DFT results

Ti5RuAlC3 (R3m) / DFT-LDA / energy of formation: -0.75 eV/atom
LiIrAl2 (Fm-3m) / rSCAN / energy of formation: -0.81 eV/atom
GeSSe (Imma) / DFT (PBE) / energy of formation: -0.13 eV/atom
ordered CrAs0.5P3.5 (Cc) / DFT (PBE) / energy of formation: -0.24 eV/atom
B2NSb (P3m1) / PET-OMat-S (machine-learned potential) / energy of formation: 0.77 eV/atom
CdNiO2 (R-3m) / DFT-LDA / energy of formation: -0.87 eV/atom
Ge2Bi2Se2Te3 (Cm) / PET-MAD-S 1.6 (machine-learned potential) / energy of formation: -0.17 eV/atom
vanadium disulfide (P-3m1) / PBE+D3(BJ) / energy of formation: -0.98 eV/atom
NbTaC2 (P4/mmm) / DFT (PBE) / energy of formation: -0.65 eV/atom
PbRuSe4 (Cmmm) / r2SCAN meta-GGA (remark: doubtful: it includes the strain energy of another functional's geometry) / energy of formation: -0.01 eV/atom
Bi3Sb5 (R3m) / SevenNet-l3i5 (machine-learned potential) / energy of formation: -0.01 eV/atom
K2AgCoF6 (Fm-3m) / DFT (PBE) / energy of formation: -2.08 eV/atom
LiAgIn2 (F-43m) / DFT-LDA (remark: doubtful: it includes the strain energy of another functional's geometry) / energy of formation: -0.16 eV/atom
Li2AgSn2 (I4_1/amd) / revTPSS (remark: doubtful: it includes the strain energy of another functional's geometry) / energy of formation: -0.32 eV/atom
TaSiC2 (R3m) / DFT (PBE) / energy of formation: 0.05 eV/atom
Sn3SSe5 (R3) / LAK (remark: doubtful: it includes the strain energy of another functional's geometry) / energy of formation: -0.34 eV/atom